* Cs3MnO4 in Imm2: r²SCAN+U (remark: the magnetic order is undecided) magnetization M 0.25 μ_B/atom
* iodine pentoxide in Cc, no. 9: r²SCAN+D4 formation enthalpy -0.23 eV per atom [measured: I2O5 (P21/c): formation enthalpy -158.1 kJ/mol, or -0.2341 eV/atom (298 K)]
* lithium hexafluoroiridate(IV) in P3̄1m, no. 162: r2SCAN meta-GGA formation enthalpy -2.39 eV per atom
* Cu₃Fe₃O₈ in R3̄m, no. 166: r2SCAN meta-GGA formation enthalpy -1.20 eV per atom
* cubic perovskite lithium barium fluoride: HSE06 hybrid DFT volume per atom 12.8 Å^3/atom
* Hf2N2Se in P-3m1: HSE06 hybrid DFT formation enthalpy -1.77 eV per atom
* PbHf(BO3)2 in R-3: r2SCAN meta-GGA D_calc 6.80 g/cm^3, E_hull (compound itself excluded from the hull) -4 meV/atom, cohesive energy E_c 6.59 eV per atom
* BSnTi₂ in R3̄m, no. 166: r2SCAN meta-GGA formation enthalpy -0.55 eV per atom
* MnO₅V₄ in C2/m, no. 12: r²SCAN+U magnetization M 0.00 μ_B/atom
* Ba₂O₆VW in R3̄m, no. 166: r²SCAN+U magnetization M 0.00 μ_B/atom
* K3P in P63/mmc, gap: G0W0, wavelength: 589, thickness: 500: r²SCAN+rVV10 calculated Kane energy E_P of the lowest direct interband transition 1.33 eV
* orthorhombic CuO₂Sr: r2SCAN meta-GGA D_calc 5.34 g/cm^3, E_hull (compound itself excluded from the hull) -10 meV/atom, cohesive energy E_c 4.78 eV per atom [measured: density 5.32 g/cm³ (single crystal, X-ray density)]
* ordered Cs₀.₅K₀.₅F in Fd3̄m, no. 227: HSE06 hybrid DFT formation enthalpy -2.72 eV per atom
* manganese niobate in C2/m, no. 12: r²SCAN+U minimum of the donor d character at the valence band edge and the acceptor d character at the conduction band edge 50 %
* (CH₃N₂S)(SCN) in P1, no. 1: r²SCAN+D4 D_calc 1.56 g/cm^3, E_hull (compound itself excluded from the hull) 317 meV/atom
* Li₂MnOSe in P4/mmm, no. 123: r²SCAN+rVV10 maximum local magnetic moment 3.87 μB, net magnetization 0.00 T, lowest energy among non-FM spin configurations, referenced to FM -182 meV per magnetic atom